Calculated properties

A neutral platinum antisite on the silicon site in LaPt2ZnSi (P4/nmm) (30-atom cell, from the pure elements) was studied in GGA-PBEsol, where its E_form equals 0.94 eV.
Within HSE06 hybrid DFT, BaMgAuSiGe (C2221) is found to have a theoretical band gap E_g of 0.00 eV.
Sc3RuAg2 (P4/mmm) was studied in AM05 (remark: doubtful: it includes the strain energy of another functional's geometry), where its E_form equals -0.42 eV atom⁻¹.
The (101) surface of Y3CuZn2 (P4/mmm) (13.2 Å film) was studied in GGA-PBEsol, where its surface energy equals 1.41 J/m².
Y3Ag2PdSi2Ge (Amm2) was studied in MS-B86bl (remark: doubtful: it includes the strain energy of another functional's geometry), where its E_form equals -0.77 eV atom⁻¹.
A neutral vacant oxygen site (site 1 of 4) in Cs2V5O13 (I4mm) (40-atom cell) was studied in r2SCAN meta-GGA, where its avg. 1NN radial relaxation around the defect (+ outward, − inward) equals 0.380 Å and its maximum host-atom displacement Δr_max equals 0.380 Å.
Within r2SCAN meta-GGA, iridium-site osmium (site 2 of 2) in Mg3IrO6 (R-3) (1 in 4) (remark: not the ground state; doubtful: two programs disagree under PBEsol) is found to have a total magnetic moment per cell of 9.014 μB and a largest local magnetic moment (spin contribution) of 1.327 μB.
The (110) surface of Ba5AgZn4 (P4/mmm) (11.3 Å film) was studied in PET-OMAD-S (machine-learned potential), where its surface energy equals 0.34 J/m².
Within HISS, CoCu3Al6 (P3m1) is found to have a theoretical band gap E_g of 0.00 eV.
A neutral vacant indium site in MgLaZnIn2 (I-4m2) (25-atom cell) was studied in HSE06 hybrid DFT, where its density of states N(E) averaged over approximately E_F ± 0.4 eV equals 0.382 states/eV per atom.
Within r²SCAN+rVV10, a nanosheet of In2ZrSe3 (P21/m) (1 layer) is found to have a cleaving energy of 0.42 J/m².
A neutral rhodium antisite on the titanium site in ordered Hf0.5Ti0.5Rh3 (P4/mmm) (32-atom cell, from the pure elements) was studied in PET-MAD-S 1.6 (machine-learned potential), where its E_form equals 3.16 eV.
A nanosheet of NbSn2S6 (C2/m) (2 layers) was studied in r²SCAN+D3(BJ), where its avg. NN distance r_NN equals 2.502 Å, its geometric thickness (center to center of the outermost atoms) equals 9.014 Å and its average interlayer spacing equals 5.860 Å.
NbCo2Ga (Fm-3m) was studied in WC, where its density of states N(E) averaged over approximately E_F ± 0.4 eV equals 0.485 states/eV per atom, its spin polarization P close to the Fermi level equals 15.33 %, its largest local magnetic moment (spin contribution) equals 0.973 μB, its MCA energy (positive for easy-axis anisotropy) equals 0.000 meV/atom, its magneto-crystalline anisotropy energy (MAE) per volume (positive values favour an easy axis) equals 0.000 MJ/m³ and its orbital part of the moment on the most strongly magnetic element equals 0.038 μB.
Within r2SCAN meta-GGA, oxygen-site sulfur (next to 3 Ni) in Ni3Zn2O8 (C2/m) (12.5% S) is found to have a lattice parameter along the a axis of 9.059 Å, a cell parameter along the b axis of 5.772 Å, a length of lattice vector c of 5.214 Å, a mean dopant-site bond length (CN = 3) of 2.020 Å and a change in average atomic volume of 5.415 %.
CoAg3Cu4 (R3m) was studied in SevenNet-l3i5 (machine-learned potential), where its second-order elastic constant C44 equals 28.57 GPa and its Poisson's ratio (Hill) equals 0.374.